PBEsol ΔSCF on r2SCAN+rVV10 geometries gives a surface Ru atom (bonded to 4 H and 9 Ru; 0.1 Å above the adsorbate-free surface's top heavy atom) beside intact adsorbed NH2 on Ru(0001), with a full layer of H in fcc hollows (coverage 0.99 per nm²) (remark: at best metastable, as a reacted form is lower; a bond of the surface opens) a Ru 3d5/2 core-level binding energy (CLBE, Fermi-level reference, aligned to one measured peak) of 279.91 eV and a ΔBE(Ru 3d5/2) vs. the substrate peak of -0.08 eV.